First-principles data

When diplatinum silicide (No. 139) is calculated with DFT-PBEsol, the density of states within about 0.4 eV of the Fermi energy is 0.276 states/eV per atom.

When a v_{Nb}[0] center in MoNb₂TiN₄ (No. 187) (simulation box of 32 atoms) is calculated with DFT-PBE, the average nearest-neighbor outward relaxation at the defect site is 0.036 Å and the maximum atomic displacement in the host lattice is 0.175 Å.

When the (110) surface of CsRb (Pm-3m) (20.3 Å film) is calculated with DFT-PBE (remark: doubtful), the density of states within about 0.2 eV of the Fermi energy is 1.015 states/eV per atom.

When the (100) surface of SnGeSi (C2/m) (18.6 Å film, hydrogen-capped) is calculated with DFT-PBEsol, the distance between the slab's top and bottom atomic planes, not counting H is 16.42 Å and the shortest distance between non-H atoms is 2.351 Å.

When an O_{N} center in WTaN₂ (No. 187) (1 in every 18 substituted) is calculated with DFT-PBEsol, the density of states within about 0.4 eV of the Fermi energy is 0.386 states/eV per atom.

We ran PBE+D3(BJ) on GaInSSe (No. 160) and found that its bulk modulus B_0 is 31 GPa.

When the (010) face of MoWGe₂Si₂ (No. 65) (t_film = 12.1 Å) is calculated with DFT-PBE, the avg. NN distance r_NN is 2.593 Å, the height difference between the highest and lowest nuclei in the film is 11.30 Å and the minimum atomic pair distance r_min is 2.420 Å.

When a v_{Ti}[0] center (site 1 of 2) in BST50 (No. 160) (simulation box of 30 atoms) is calculated with DFT-PBEsol, the average nearest-neighbor outward relaxation at the defect site is 0.165 Å and the maximum atomic displacement in the host lattice is 0.358 Å.